Computed values

r2SCAN run on SrAu7In2Si2 [C2/m, no. 12] finished: average Bader volume per Sr atom = 19.1 Å3, average Bader volume per Au atom = 25.1 Å3, average Bader volume per In atom = 20.8 Å3, average Bader volume per Si atom = 11.4 Å3
r2SCAN run on Mg6CuIn2 [P-62m, no. 189] finished: average Bader volume per Mg atom = 8.2 Å3, average Bader volume per Cu atom = 44.6 Å3, average Bader volume per In atom = 47.5 Å3